DFT results

r2SCAN+rVV10 gives a silver-for-rhodium substitution (site 2 of 3) in Sr2Rh4NiSb3 (space group C222, orthorhombic) (substitution level 1/12) (remark: doubtful: it includes the strain energy of another functional's geometry) a substitution energy of 1.19 eV.

GGA-PBEsol predicts that a silicon-for-bismuth substitution (site 2 of 2) in Pd3Bi (space group Pmma, orthorhombic) (substitution level 1/8) has a substitution energy of -0.42 eV.

GGA-PBEsol predicts that a scandium-for-titanium substitution (11-fold site) in TiMnGe (space group Ima2, orthorhombic) (substitution level 1/12) has a substitution energy of 0.25 eV.

PET-OMat-S (machine-learned potential) gives a germanium-for-indium substitution in a sheet of InSiTe3 (substitution level 1/6) a substitution energy of 0.82 eV.

r2SCAN+D3(BJ) gives a fluorine-for-sulfur substitution (site 3 of 6) in HfTaSnS6 (space group P3m1, trigonal) (substitution level 1/24) a substitution energy of -1.66 eV.

GGA-PBEsol gives a manganese-for-rhodium substitution in ScRh2CoB (space group P4/mmm, tetragonal) (substitution level 1/12) a substitution energy of 1.12 eV.

PET-MAD-S 1.6 (machine-learned potential) gives a tungsten-for-zirconium substitution (site 1 of 2) in ordered Hf0.5Zr0.375Ti0.125 (space group Pmn21, orthorhombic) (substitution level 1/12) a substitution energy of 1.22 eV.

MACE-MPA-0 (machine-learned potential) gives a palladium-for-rhodium substitution in CrFeRh4Ga2 (space group P4/mmm, tetragonal) (substitution level 1/16) a substitution energy of 0.37 eV.

GGA-PBEsol gives Fe substituting for Cu in Pd2Cu (space group I4/mmm) (1 in 9) (remark: doubtful) a substitution energy of -0.19 eV.

r2SCAN+SOC gives Sb substituting for Sn in Zr5Sn3 (space group P63/mcm) (1 in 12) (remark: doubtful: it includes the strain energy of another functional's geometry) a substitution energy of -0.46 eV.

LDA gives a platinum-for-scandium substitution in zircon-type scandium vanadate (substitution level 1/6) (remark: doubtful: it includes the strain energy of another functional's geometry) a substitution energy of 10.88 eV.

PET-MAD-S 1.6 (machine-learned potential) predicts that a cadmium-for-magnesium substitution in Mg3RhPd2Ga3 (space group P-62m, hexagonal) (substitution level 1/9) has a substitution energy of 0.68 eV.

r2SCAN+SOC gives a tantalum-for-hafnium substitution in HfNiCuIn (space group P-3m1, trigonal) (substitution level 1/8) (remark: doubtful: it includes the strain energy of another functional's geometry) a substitution energy of 1.14 eV.

LAK gives an aluminum-for-zinc substitution in Mg2ZnO3 (space group P-3m1, trigonal) (substitution level 1/4) (remark: doubtful: it includes the strain energy of another functional's geometry) a substitution energy of 0.13 eV.

r²SCAN predicts that a zinc-for-gallium substitution in ordered In0.6Ga0.4P0.4Sb0.6 (space group C2, monoclinic) (substitution level 1/6) has a substitution energy of 0.68 eV.

AM05 predicts that Zr substituting for La in LaCoIn5 (space group P4/mmm) (1 in 4) (remark: doubtful: it includes the strain energy of another functional's geometry) has a substitution energy of 1.06 eV.

MS-PBEl predicts that a nickel-for-cobalt substitution in B2 cobalt aluminide (substitution level 1/16) (remark: doubtful: it includes the strain energy of another functional's geometry) has a substitution energy of 0.19 eV.

r2SCAN+D4 gives an indium-for-aluminum substitution in CaAl2Se4 (space group Cccm, orthorhombic) (substitution level 1/12) a substitution energy of 1.10 eV.

GGA-PBEsol gives a vanadium-for-titanium substitution (site 2 of 2) in HfTi2SiO8 (space group Cmm2, orthorhombic) (substitution level 1/4) a substitution energy of 2.35 eV.

r2SCAN+D3(BJ)-ATM predicts that a selenium-for-antimony substitution in Ga5AlP4Sb2 (space group Pmm2, orthorhombic) (substitution level 1/8) has a substitution energy of -0.14 eV.

r²SCAN gives Ta substituting for Zr (site 1 of 2) in Zr4SnS8 (space group R-3m) (1 in 8) a substitution energy of 2.41 eV.

r²SCAN gives a zinc-for-iridium substitution in D019 WIr3 (substitution level 1/18) a substitution energy of 0.87 eV.

GGA-PBEsol predicts that a silicon-for-indium substitution (site 1 of 2) in CuZn3InS5 (space group P1, triclinic) (substitution level 1/4) has a substitution energy of 1.52 eV.

r2SCAN+rVV10 gives an iron-for-aluminum substitution in YIrAl4Si2 (space group P4/mmm, tetragonal) (substitution level 1/16) a substitution energy of 0.35 eV.

LDA gives a chromium-for-iron substitution in NbFeB4 (space group P6/mmm, hexagonal) (substitution level 1/4) (remark: doubtful: it includes the strain energy of another functional's geometry) a substitution energy of -0.07 eV.

PET-MAD-S 1.6 (machine-learned potential) predicts that a tantalum-for-scandium substitution (site 3 of 3) in Sc5Ti3N8 (space group R-3m, rhombohedral) (substitution level 1/10) has a substitution energy of 1.93 eV.

r2SCAN+SOC gives a molybdenum-for-tantalum substitution (site 3 of 4) in TaW (space group P-1, triclinic) (substitution level 1/16) (remark: doubtful: it includes the strain energy of another functional's geometry) a substitution energy of -0.43 eV.

PET-OMat-S (machine-learned potential) gives a tin-for-indium substitution (6-fold site) in In3S4 (space group I41/amd, tetragonal) (substitution level 1/12) a substitution energy of 0.28 eV.

PET-OMAD-S (machine-learned potential) predicts that an aluminum-for-gallium substitution (site 1 of 3) in Sr2Ir3AuGa4 (space group C222, orthorhombic) (substitution level 1/12) has a substitution energy of -0.34 eV.

LDA predicts that a lead-for-bismuth substitution in Bi2OS2 (space group Ibam, orthorhombic) (substitution level 1/12) (remark: doubtful: it includes the strain energy of another functional's geometry) has a substitution energy of 0.71 eV.

r²SCAN gives a fluorine-for-oxygen substitution (3-fold site) in SrCu2O3 (space group Cmmm, orthorhombic) (substitution level 1/18) a substitution energy of -1.11 eV.

AM05 predicts that a silver-for-titanium substitution in anti-CdI2-type dititanium oxide (space group P-3m1, trigonal) (substitution level 1/18) (remark: doubtful: it includes the strain energy of another functional's geometry) has a substitution energy of 2.64 eV.